Q: What does r2SCAN give for the Si3Te2O12 (11-26) surface [R-3, No. 148]?
A: The surface energy is 1.37 J/m2.